Computed values

formula  space group  case  method  remark  result  experimental value
ordered In₀.₅Ga₀.₅Se  P6̄m2  substitutional Zn impurity at the In site, 1 in 8  SevenNet-0+D3(BJ) (machine-learned potential)  -  substitution energy 0.40 eV  -
Ba₂Ag₂CS (112̄0)  P6̄m2  8.5 Å film  LDA  -  density of states within about 0.2 eV of the Fermi energy 0.597 states/eV per atom  -
cubic BaF₂  Fm3̄m  -  r2SCAN  -  unit-cell edge length a 6.187 Å  a = 6.2 Å (298 K)
Al₂AsBi  P3m1  neutral interstitial As, 36-atom cell  PBE+D3(BJ)  -  theoretical E_gap (HOMO-LUMO) 0.000 eV  -
tetrataenite (NiFe)  -  (101)-oriented surface, 6.2 Å film  PBE  -  γ_surf 2.12 J/m²  -
In2GaSb3  Imm2  (100) surface, 4.5 Å film  PBEsol  -  ionization potential (IP) 4.82 eV  -
LaSi₂TaO₈ (100)  I4̄m2  3.4 Å film  HSE06  -  theoretical smallest direct gap 3.275 eV  -
In2Al2Se3Te3  Pm  sheet, 1 layer  PBE+D3(BJ)  doubtful  work function Φ 5.21 eV  -
LaSbTe  P4/nmm  neutral Te vacancy, 24-atom cell  optB88-vdW  doubtful  density of states within about 0.4 eV of the Fermi energy 0.289 states/eV per atom  -
Cu3Au-type ScPt₃ (111)  -  6.9 Å film  LDA+SOC  -  density of states within about 0.2 eV of the Fermi energy 0.977 states/eV per atom  -
YRu₃B₂  P6/mmm  -  LAK  -  density of states within about 0.4 eV of the Fermi energy 0.647 states/eV per atom  -
Mo₂V₂SeTe₇  P3m1  -  r²SCAN+rVV10  -  density of states within about 0.4 eV of the Fermi energy 0.267 states/eV per atom; spin polarization around the Fermi energy 23.41 %; maximum local spin moment 1.171 μB  -
YAl₂N₃ (100)  P2₁/m  5.6 Å film  PBEsol  -  γ_surf 3.00 J/m²  -
tetragonal scheelite BiVO₄ (001)  -  11.6 Å film  optB86b-vdW  -  electron affinity χ 5.17 eV  -
ordered W₀.₇₅Mo₀.₂₅O₃  P4  neutral Mo antisite on the W site (site 3 of 3), 32-atom cell  PBEsol  -  average displacement of first-nearest-neighbor atoms away from the defect site -0.010 Å; maximum displacement of a host atom from its unrelaxed position 0.015 Å  -
MgLa₆Al  P4/mmm  neutral La monovacancy (next to 2 Al, 8 La and 2 Mg), 32-atom cell, from the pure elements  vdW-DF-C09  doubtful: it includes the strain energy of another functional's geometry  E_form 1.54 eV  -
Si-I (001)  -  4.1 Å film, hydrogen-capped  LDA  doubtful: it includes the strain energy of another functional's geometry  γ (relative to bulk and molecular H₂) 0.335 J/m²  -
Ag2AlGaO2Se2  Pm  -  PBE+D3(BJ)  -  atomic volume 16.9 A^3/atom  -
ordered Mg₀.₂Zn₀.₈S  Imm2  -  r2SCAN  -  unit-cell edge length a 3.845 Å; unit cell dimension b 19.27 Å; unit cell dimension c 5.443 Å; crystal density 3.674 g/cm3; average nearest-neighbor distance 2.345 Å; shortest interatomic distance 2.334 Å  -
CaZn₂As₂ (101̄1)  P3̄m1  9.7 Å film  HSE06@PBE  -  electron affinity χ 3.58 eV  -
β-CuCl (112̄0)  -  7.4 Å film  PBEsol  -  theoretical smallest direct gap 1.358 eV  bulk CuCl (F-43m): band gap 3.4 eV (direct)
alpha-quartz GeO₂  -  -  PBE0@PBE  -  theoretical band gap 6.07 eV  band gap 6.6 eV (hexagonal, quartz type)
In₃P₂Sb  P3m1  substitutional Si impurity at the Sb site, 1 in 4  r2SCAN  doubtful: the moment doesn't fit the electron count, so bands are partly filled on this k-mesh  net spin magnetisation per cell 0.555 μB; maximum local spin moment 0.056 μB  -
Zr2CN  P4/mmm  (110) surface, 11.6 Å film  PBE  -  average nearest-neighbor distance 2.242 Å; extent of the slab's atomic coordinates along the surface normal 9.380 Å; shortest interatomic distance 2.148 Å  -